* WP (space group P63/mmc), started as NiAs type: HSE06 hybrid DFT DOS within ~0.2 eV of E_F 0.320 states/eV per atom, average band velocity magnitude at E_F 8.111 10⁵ m/s
* Sc2CoAg (space group #123): r²SCAN+SOC DOS within ~0.2 eV of E_F 0.590 states/eV per atom, highest spin magnetic moment among all atomic sites 1.372 μB, largest orbital moment magnitude on any atom 0.045 μB
* TiAg2 (space group P6/mmm): r²SCAN+SOC DOS within ~0.2 eV of E_F 0.796 states/eV per atom
* La2Sc3P4As (space group Imm2), +2.4% biaxial strain in the (010) plane, other dimensions held: r2SCAN meta-GGA DOS within ~0.2 eV of E_F 0.070 states/eV per atom, elastic strain energy 16.54 meV/atom, average of the two in-plane principal stresses (tension taken as positive) 4.507 GPa